With PBE0-D3(BJ)//ωB97X-D3(BJ), we obtain for the gas-phase dissociative ionization e⁻ + C2H3F → CH2=CF⁺ + H + 2 e⁻ (parent molecule: fluoroethylene) a thermochemical reaction threshold ΔE(0 K) of 13.44 eV.
Calculations on the reaction SiF3Cl(g) + e⁻ → SiF2Cl⁺(g) + F⁻(g) + e⁻ with r2SCAN-D4//ωB97X-D3(BJ) (remark: not checked against measurements) yield a thermochemical reaction threshold ΔE(0 K) of 12.13 eV.
Calculations on dissociative ionization of gas-phase GeF(NH2) by electron impact to give Ge(NH2)⁺ + F + 2e⁻ with PBE0-D3(BJ)//ωB97X-D3(BJ) (remark: not checked against measurements) yield a thermochemical reaction threshold ΔE(0 K) of 12.26 eV.
Calculations on the ionizing collision of an electron with a free ZrCl3(OSiH3) molecule producing ZrCl2(OSiH3) + Cl⁺ + 2e with PBE0-D3(BJ)//ωB97X-D3(BJ) (remark: not checked against measurements) yield a thermochemical reaction threshold ΔE(0 K) of 17.93 eV.
With B2GP-PLYP-D3(BJ)//ωB97X-D3(BJ), we obtain for the gas-phase dissociative electron attachment e⁻ + Hf(OtBu)4 → Hf(OtBu)3⁻ + OtBu (remark: not checked against measurements) a thermochemical reaction threshold ΔE(0 K) of 4.99 eV.
With B2GP-PLYP-D3(BJ)//ωB97X-D3(BJ), we obtain for electron-attachment-induced AsH3 loss from gas-phase GaCl2(AsH3) giving GaCl2⁻ (remark: not checked against measurements) a thermochemical reaction threshold ΔE(0 K) of -2.62 eV.
With r2SCAN-D4//ωB97X-D3(BJ), we obtain for the gas-phase ion-pair formation e⁻ + SnMe(vinyl) → Sn(vinyl)⁺ + CH3⁻ + e⁻ (remark: not checked against measurements) a thermochemical reaction threshold ΔE(0 K) of 9.12 eV.
Calculations on electron-attachment-induced CO loss from gas-phase Mo(CO)2 giving Mo(CO)⁻ with r2SCAN-D4//ωB97X-D3(BJ) (remark: not checked against measurements; a ground state's spin is unsure) yield a thermochemical reaction threshold ΔE(0 K) of 1.25 eV.
With r2SCAN-D4//ωB97X-D3(BJ), we obtain for the gas-phase dissociative electron attachment e⁻ + BH2(NEtMe) → BH2 + NEtMe⁻ (remark: not checked against measurements) a thermochemical reaction threshold ΔE(0 K) of 4.77 eV.
With B2GP-PLYP-D3(BJ)//ωB97X-D3(BJ), we obtain for the gas-phase ion-pair formation e⁻ + SiCpH → SiCp⁺ + H⁻ + e⁻ (remark: not checked against measurements) a thermochemical reaction threshold ΔE(0 K) of 7.49 eV.
Calculations on the gas-phase dissociative ionization e⁻ + VCl3(NMe2) → VCl3 + NMe2⁺ + 2 e⁻ with r2SCAN-D4//ωB97X-D3(BJ) (remark: not checked against measurements; a ground state's spin is unsure; the ion is taken intact, though it has a lower isomer) yield a thermochemical reaction threshold ΔE(0 K) of 11.55 eV.
With ωB97M-V//ωB97X-D3(BJ), we obtain for the gas-phase dissociative ionization e⁻ + HfCl3(OtBu) → HfCl2(OtBu)⁺ + Cl + 2 e⁻ (remark: not checked against measurements) a thermochemical reaction threshold ΔE(0 K) of 12.25 eV.